A neutral Ca vacancy in SrCa2B12O21 (Pmn21) (Ca-rich) was studied in r2SCAN, where its energy of formation equals 11.20 eV.